DFT results

O6 Sn1 Sr2 Ti1 [P4mm, no. 99] | SevenNet-l3i5 (machine-learned potential) | V/N: 13.2 Å^3/atom
ordered In0.5Sc0.5N [P-4m2, no. 115] | PBE0 | theoretical VBM–CBM gap: 3.06 eV
Ba1 Cd1 F1 P1 [P4/nmm, no. 129] | RPBE | V/N: 24.1 Å^3/atom
CsRbLi4Cl6 [C2/m] | DFT (PBE) | ρ: 2.595 g/cc | avg. NN distance r_NN: 2.587 angstrom | unit cell dimension a: 6.888 angstrom | lattice constant b: 12.59 angstrom | cell length c: 6.886 angstrom | lattice angle β of the conventional cell: 100.6 °